## Sc6FeAl2 (space group P-62m)
DFT (r2SCAN) results
Wulff-shape surface energy Σγ_hkl A_hkl/ΣA_hkl: 1.34 J m⁻²
area fraction of the dominant facet family in the Wulff shape: 34 %
equilibrium morphology flatness: 1
elongation ratio of the Wulff shape: 1.069
Wulff crystal sphericity: 0.96
formation energy of a 5 nm nanoparticle: 0.008 eV/atom